When the reaction (CH3)2NNH2* + O* → CH3N(CH2)NH2* + OH* on W(110) is calculated with r2SCAN+rVV10//rev-vdW-DF2 (remark: not checked against measurements), the reaction energy E_rxn, non-interacting separate adsorbates is 0.34 eV.
When NO* → N* + O* on Rh(111) is calculated with r2SCAN+rVV10//rev-vdW-DF2 (remark: not checked against measurements; the slab's lower magnetic state isn't used), the reaction energy E_rxn, non-interacting separate adsorbates is -1.19 eV.
We ran rev-vdW-DF2 on the reaction BCl2* → BCl* + Cl* on Ru(0001) (remark: not checked against measurements) and found that its reaction energy E_rxn, non-interacting separate adsorbates is -1.06 eV.
When the reaction [C3H5O]* + MoCl5 → Cl* + [C3H5O]MoCl4* at a full inhibitor layer of acetone (bound by acetone → C3H5O* + ½ H2; 4.6 per nm²) on Mo(110) (clean surface) (A = 1.54 nm² per cell) is calculated with r2SCAN+rVV10 (remark: not checked against measurements), the reaction energy from the separated reactants to the adsorbed products is -2.09 eV.
We ran rev-vdW-DF2//r2SCAN+rVV10 on the reaction SiH4 → SiH3* + H* (opening one of the surface's Si-Si bonds) on Si(110), with one H on each top Si atom (1.25 nm² cell) (remark: not checked against measurements) and found that its reaction energy from the separated reactants to the adsorbed products is 0.88 eV.
We ran RPBE//rev-vdW-DF2 on the reaction H2O* → OH* + H* on Al/Ni-terminated NiAl(110) (remark: not checked against measurements) and found that its reaction energy E_rxn, non-interacting separate adsorbates is -0.23 eV.
When the ligand transfer F* + TiCl4 → Cl* + TiFCl3, which hands Cl to a top La atom (originally bonded to 9 F) on (0001) LaF3 surface (surface area of 1.33 nm² per cell) is calculated with HSE06-D3(BJ)//r2SCAN+rVV10 (remark: not checked against measurements; other bonds change too), the overall reaction energy, separated reactants to separated products is -0.44 eV, the reaction energy with products still adsorbed, relative to the separated reactants is -1.78 eV and the energy change on desorption of the gaseous product is 1.33 eV.
When the reaction Ni(acac)* + O* → Ni(CH3C(O)CHC(CH2)O)* + OH* on Ni(111) (acac: acetylacetonate) is calculated with RPBE//rev-vdW-DF2 (remark: this method puts whole depositions too far uphill), the reaction energy E_rxn, non-interacting separate adsorbates is 0.78 eV.
When the reaction N-H* + TiBr4 → N-TiBr3* + HBr on amorphous Si3N4, surface groups: 4.3 NH2/nm² + 4.3 NH/nm² (A = 1.16 nm² per cell) is calculated with ωB97M-V//r2SCAN+rVV10 (remark: not checked against measurements; its edge-sharing tetrahedra may be unusually reactive; one patch of a glass that a learned potential made; the adsorbed by-product has given its proton to another atom; the slab has a lower form), the reaction energy from the separated reactants to the adsorbed products is -1.18 eV and the gaseous product desorption energy is 0.65 eV.
When the reaction MoI4* + SiI3* → MoI3* + SiI4* on Si-terminated Mo5Si3(110) is calculated with r2SCAN+rVV10//rev-vdW-DF2 (remark: this method puts whole depositions too far uphill), the reaction energy E_rxn, non-interacting separate adsorbates is -2.20 eV.
When the elementary step *ScI3 + *Al → *ScI2 + *AlI on the Al–Sc-terminated (111) surface of Al3Sc is calculated with RPBE//rev-vdW-DF2 (remark: this method puts whole depositions too far uphill), the reaction energy E_rxn, non-interacting separate adsorbates is 0.51 eV.
When the reaction RuO4 → RuO3* + O* at a full inhibitor layer of bis(dimethylamino)dimethylsilane (bound by SiMe2(NMe2)2 → SiC4H12N* + C2H6N*; 1.1 per nm²), less one molecule per cell, on clean TiN (100) facet (A = 1.78 nm² per cell) is calculated with r2SCAN+rVV10 (remark: not checked against measurements; its electronic state is in doubt; other bonds change too), the reaction energy from the separated reactants to the adsorbed products is -9.10 eV.
When the reaction Ge2H6 → GeH2(GeH3)* + H* (opening one of the surface's Si-O bonds) on dried a-SiO2 substrate with strained Si exposed at the surface and free OH at 1.4 groups/nm² (A = 1.45 nm² per cell) is calculated with r2SCAN+rVV10 (remark: not checked against measurements; one patch of a glass that a learned potential made; the slab has a lower form), the reaction energy from the separated reactants to the adsorbed products is -1.06 eV.
We ran RPBE//rev-vdW-DF2 on the reaction SiF2I* → SiF2* + I* on Si-terminated CoSi2(111) (remark: not checked against measurements) and found that its reaction energy E_rxn, non-interacting separate adsorbates is -0.22 eV.
We ran rev-vdW-DF2 on the bond-breaking step that turns adsorbed CH2NH into adsorbed CHNH plus hydrogen adatom on Al/Co-terminated CoAl(110) (remark: not checked against measurements) and found that its reaction energy E_rxn, non-interacting separate adsorbates is -0.50 eV.
When decomposition of surface-bound SiH to H* and Si* on Si-terminated NiSi2 (111) is calculated with optB88-vdW//rev-vdW-DF2 (remark: not checked against measurements), the reaction energy E_rxn, non-interacting separate adsorbates is -0.32 eV.
When the reaction Ta(Cp)* → Ta* + (Cp)* on Al-terminated Al3Ta(110) is calculated with r2SCAN+rVV10//rev-vdW-DF2 (remark: this method puts whole depositions too far uphill), the reaction energy E_rxn, non-interacting separate adsorbates is 2.49 eV.
We ran rev-vdW-DF2 on the step in which adsorbed CH3 and adsorbed O react to give adsorbed CH2 and adsorbed OH on Cu(111) (remark: not checked against measurements) and found that its reaction energy E_rxn, non-interacting separate adsorbates is 0.22 eV.
When the elementary step Ir(CH2CHCH2)(CO)3* → Ir(CH2CHCH)(CO)3* + H* on the Si-terminated (011) surface of IrSi (axes b < a < c) is calculated with optB88-vdW//rev-vdW-DF2 (remark: this method puts whole depositions too far uphill), the reaction energy E_rxn, non-interacting separate adsorbates is 0.41 eV.
When the etch step (*Ge)2(*SiF)GeF + H(g) → (*Ge)(*SiF)GeHF + *Ge• (H• breaking the Ge-Ge back bond) on Si0.5Ge0.5(100) (2×1) reconstruction with one F on each atom of the dimers (surface area of 1.22 nm² per cell) is calculated with rev-vdW-DF2//r2SCAN+rVV10 (remark: not checked against measurements; its electronic state is in doubt; one random arrangement of the alloy), the ΔE from the separated reactants to the product is -1.30 eV and the energy change of reaction from isolated reactants to product, best site found is -1.50 eV.
We ran r2SCAN+rVV10//rev-vdW-DF2 on the reaction BC* → B* + C* on Al-terminated γ-TiAl(110) (remark: not checked against measurements; the slab's lower magnetic state isn't used) and found that its reaction energy E_rxn, non-interacting separate adsorbates is 0.43 eV.
We ran optB88-vdW//rev-vdW-DF2 on the reaction Mo((CH3)3CN)2(N(CH3)2)2* → Mo((CH3)3CN)(N(CH3)2)2* + (CH3)3CN* on Si-terminated tetragonal MoSi2(112) (remark: this method puts whole depositions too far uphill) and found that its reaction energy E_rxn, non-interacting separate adsorbates is -1.66 eV.
We ran r2SCAN+rVV10//rev-vdW-DF2 on Cl loss from adsorbed MoO(NH3)Cl3 to give MoO(NH3)Cl2* and Cl* on β-Mo2N(001) with Mo/N termination (remark: this method puts whole depositions too far uphill) and found that its reaction energy E_rxn, non-interacting separate adsorbates is 0.11 eV.
When the etch step HCl(g) → Cl (on 1 Ru) + H (on 1 O) (HCl splitting its H-Cl bond, starting over Ru and O) on bare RuO2(110) (1.18 nm² cell) is calculated with r2SCAN+rVV10 (remark: not checked against measurements; r2SCAN+rVV10's magnetism here may be an artefact), the ΔE from the separated reactants to the product is -2.20 eV.